DFT results

cubic MoO3 (molybdenum(VI) oxide) [I23]; r2SCAN+U; formation energy -1.90 eV per atom [experiment: MoO3 (molybdite, Pnma): formation enthalpy = -745.2 kJ/mol, or -1.931 eV/atom (298 K)]
trigonal Ga2Te [P-3m1]; r2SCAN+rVV10; formation energy -0.10 eV per atom
orthorhombic Sr3Y2P4 [Pnma]; r²SCAN; formation energy -1.45 eV per atom
rhombohedral CdGa2Te4 (cadmium gallium telluride) [R-3m]; optB86b-vdW; formation energy -0.24 eV per atom